Simulation summary

optB88-vdW//r2SCAN+rVV10 gives the reaction Mo(CO)6 → Mo(CO)5* + CO* at a full inhibitor layer of 1,3-dimethylimidazol-2-ylidene (bound by IMe → C5H7N2* + ½ H2; 3.4 per nm²) on clean (100) surface of TiN (1.78 nm² cell) (remark: not checked against measurements; an unconfirmed saddle; its electronic state is in doubt; the adsorbed precursor is ionized, so this holds only at about one per cell) an activation energy from the adsorbed state of 0.61 eV.
HSE06-D3(BJ)//r2SCAN+rVV10 gives the reaction Ru(EtCp)* + H2 → RuH* + EtCpH on Si(100)-(2×1), with one H on each dimer atom, carrying the product of Si-H* + Ru(EtCp)(dmpd) → Si-Ru(EtCp)* + Hdmpd (1.18 nm² cell) (remark: not checked against measurements; the reference surface relaxed to a lower form; the saddle may be that of another motion) an activation energy from the adsorbed state of 0.42 eV, a transition-state level, with the zero of energy at the separated reactants of 0.13 eV and a largest local barrier along the path, from an on-path minimum of 1.01 eV.
HSE06-D3(BJ)//r2SCAN+rVV10 gives the reaction Ru(EtCp)2 → RuC14H17* + H* (Ru(EtCp)2 = bis(ethylcyclopentadienyl)ruthenium) at a full inhibitor layer of aniline (bound by aniline → C6H6N* + H*; 1.4 per nm²), less one molecule per cell, on dried amorphous SiO2 surface exposing strained Si sites (free OH density 1.4 nm⁻²) (1.45 nm² cell) (remark: not checked against measurements; an unconfirmed saddle; crowded by its periodic images; one patch of a glass that a learned potential made; the slab has a lower form) an activation energy from the adsorbed state of 0.80 eV.
r2SCAN+rVV10 gives the reaction MoOF3* + H2 → MoHOF2* + HF on hydroxylated monoclinic ZrO2(-111) slab with 4.5 bridging OH groups per square nanometre, bearing the O-H* + MoOF4 → O-MoOF3* + HF product (1.33 nm² cell) (remark: not checked against measurements; includes a rearrangement of the surface; the saddle may be that of another motion) an activation energy from the adsorbed state of 1.35 eV.
RPBE//r2SCAN+rVV10 predicts that the reaction RuO4 → RuO3* + O* on half-monolayer Cl adsorbed in the fourfold hollows of Cu(100) (c(2×2) overlayer) (1.01 nm² cell) (remark: r2SCAN+rVV10 missed its lab check on barriers; a higher saddle may lie on the way; other bonds change too; the saddle may be that of another motion) has an activation energy from the adsorbed state of 1.93 eV and a transition-state level, with the zero of energy at the separated reactants of 2.13 eV.
HSE06-D3(BJ)//r2SCAN+rVV10 predicts that the reaction O-H* + Hf(NO3)4 → O-Hf(NO3)3* + HNO3 on wurtzite CoO(0001) with 5.7 bridging OH per nm² (a model of cobalt's native oxide) (1.40 nm² cell) (remark: r2SCAN+rVV10 missed its lab check on barriers; a lower path may exist; includes a rearrangement of the surface; the adsorbed molecule has a nearly broken bond) has an activation energy from the adsorbed state of 1.44 eV.
rev-vdW-DF2//r2SCAN+rVV10 gives the reaction Ge-H* + SiCl4 → Ge-SiCl3* + HCl on Si0.5Ge0.5(100)-(2×1) with the dangling bond of each dimer atom saturated by one H (1.22 nm² cell) (remark: r2SCAN+rVV10 missed its lab check on barriers; one random arrangement of the alloy; other bonds change too) an activation energy from the adsorbed state of 1.67 eV and a transition-state level, with the zero of energy at the separated reactants of 1.37 eV.
r2SCAN+rVV10 gives the reaction O-H* + Hf(MeCp)2Me(OMe) → O-Hf(MeCp)2Me* + MeOH (Hf(MeCp)2Me(OMe) = methoxo(methyl)bis(methylcyclopentadienyl)hafnium) on amorphous Si2N2O (1.7 NH2/nm², 3.4 OH/nm², 3.4 NH/nm²) (1.18 nm² cell) (remark: this method missed its lab check on barriers; its edge-sharing tetrahedra may be unusually reactive; one patch of a glass that a learned potential made; the slab has a lower form) an activation energy from the adsorbed state of 0.62 eV and a transition-state level, with the zero of energy at the separated reactants of -0.52 eV.
rev-vdW-DF2//r2SCAN+rVV10 gives the reaction Ru(Et-chd)* + H2 → RuH(Et-chd·H)* on amorphous Ta2O5 with 4.7 OH per nm², carrying the product of Ru(PhEt)(Et-chd) → RuC8H12* + C8H10* (and then C8H10 leaves to the gas) (1.27 nm² cell) (remark: not checked against measurements; a barrierless path may exist; a lower path may exist; includes a rearrangement of the surface; one patch of a glass that a learned potential made; the precursor's own reaction is doubtful; the slab has a lower form) an activation energy from the adsorbed state of 0.80 eV.
rev-vdW-DF2//r2SCAN+rVV10 gives the reaction Hf(MeCp)2Me(OMe) → Hf(MeCp)2Me* + OMe* (Hf(MeCp)2Me(OMe) = methoxo(methyl)bis(methylcyclopentadienyl)hafnium) on Ru(0001) with a (2×2) overlayer of 0.25 ML O in hcp hollow sites (1.01 nm² cell) (remark: r2SCAN+rVV10 missed its lab check on barriers; a lower path may exist; crowded by its periodic images) an activation energy from the adsorbed state of 0.62 eV and a transition-state level, with the zero of energy at the separated reactants of -0.69 eV.
rev-vdW-DF2//r2SCAN+rVV10 gives the reaction Ru(EtCp)2 → C14H17Ru* + H* (by C-H scission; Ru(EtCp)2 = bis(ethylcyclopentadienyl)ruthenium) at a full inhibitor layer of aniline (bound by aniline → C6H6N* + ½ H2; 3.0 per nm²) on bare Rh(111) slab (0.99 nm² cell) (remark: not checked against measurements; crowded by its periodic images; its electronic state is in doubt; r2SCAN+rVV10's magnetism here may be an artefact) an activation energy from the adsorbed state of 1.93 eV.
rev-vdW-DF2//r2SCAN+rVV10 predicts that the reaction [C4H9S]* + Hf(NMe2)4 → NMe2* + [C4H9S]Hf(NMe2)3 (Hf(NMe2)4 = tetrakis(dimethylamido)hafnium) at a full inhibitor layer of butanethiol (bound by BuSH → C4H9S* + H*; 4.4 per nm²) on clean (010) surface of orthorhombic NiSi (Pnma, b < a and b < c) (1.13 nm² cell) (remark: not checked against measurements; crowded by its periodic images; from a constrained structure, not a true saddle; the slab has a lower form) has an activation energy from the adsorbed state of 4.48 eV.
optB88-vdW//r2SCAN+rVV10 gives the reaction Si2H6 → SiH3* + SiH3* on amorphous HfO2 with 6.7 OH/nm² (1.19 nm² cell) (remark: r2SCAN+rVV10 missed its lab check on barriers; one patch of a glass that a learned potential made; other bonds change too) an activation energy from the adsorbed state of 0.89 eV and a transition-state level, with the zero of energy at the separated reactants of 0.21 eV.
optB88-vdW//r2SCAN+rVV10 predicts that the reaction C8H20NSi* → CH2* + C7H18NSi* at a full inhibitor layer of butyl(dimethylamino)dimethylsilane (bound by SiMe2(nBu)(NMe2) → SiC8H20N* + ½ H2; 2.0 per nm²) on bare W(110) slab (1.48 nm² cell) (remark: r2SCAN+rVV10 missed its lab check on layers' densities and losses) has an activation energy of 0.23 eV.
rev-vdW-DF2//r2SCAN+rVV10 predicts that the reaction WCl5 → WCl4* + Cl* on bare Mo(110) slab (1.12 nm² cell) (remark: r2SCAN+rVV10 missed its lab check on barriers; a lower path may exist; a structure isn't fully relaxed) has an activation energy from the adsorbed state of 0.03 eV and a transition-state level, with the zero of energy at the separated reactants of -5.63 eV.
rev-vdW-DF2//r2SCAN+rVV10 predicts that the reaction MoO2(acac)* + H2 → MoHO2* + Hacac on amorphous Si3N4 with 4.3 NH2 and 4.3 NH per nm², carrying the product of N-H* + MoO2(acac)2 → N-MoO2(acac)* + Hacac (2.33 nm² cell) (remark: not checked against measurements; its edge-sharing tetrahedra may be unusually reactive; one patch of a glass that a learned potential made; the precursor's own reaction is doubtful; the reference surface relaxed to a lower form; the slab has a lower form) has an activation energy from the adsorbed state of 1.33 eV, a transition-state level, with the zero of energy at the separated reactants of 1.27 eV, an E(adsorbed products) − E(separated reactants) of 0.99 eV, an energy of the separated products relative to the separated reactants of 1.23 eV and a reaction energy for desorption of the gaseous product of 0.23 eV.